* Cu (Fm-3m, no. 225), decohesion at a (111) layer of manganese atoms substituting for copper, 6.03 Mn atoms/nm² (1 per 3 primitive surface cells), charge-neutral supercell, cleaved between atomic layers 2.06 Å apart: r²SCAN (remark: not checked against measurements) Griffith work of fracture after relaxation (both fracture surfaces together) 3.02 J m-2
* aqueous [Ca(C5H7O2)(OH)(H2O)3], distorted octahedral, singlet, ligand bound by 2 carbonyl O; ligand, in any protonation state: acetylacetonate: ωB97M-V/SMD//B3LYP-D4 with no outer waters IAO net charge q(Ca) 1.76 e, intrinsic atomic orbital charge on the acetylacetonate ligand -0.91 e, average H2O ligand charge (IAO) 0.03 e, OH ligand charge (IAO) -0.94 e, max q_IAO(H) 0.428 e
* Ga/V co-substituted ZrO2 (monoclinic, P21/c) with cation fractions of 9.38% and 9.38%, respectively, zero stress, one Zr26Ga3V3O64 special quasirandom structure (SQS): HSE06 (remark: not checked against measurements) shortest axis of the pseudocubic unit cell 5.095 Å, median of the three pseudocubic lattice parameters 5.105 Å, longest edge of the pseudocubic cell 5.369 Å
* Pca2₁ Hf0.5Zr0.5O2 with 6.25% Er on cation sites, compensated by vacancies on 1.56% of O sites, (111) film, in-plane biaxial strain -2%, a single quasi-random Hf15Zr15Er2O63 configuration, best (lowest) unconstrained path found for reversing P in 32 f.u.: PBEsol (remark: not checked against measurements) activation barrier for ferroelectric switching 30.8 meV per formula unit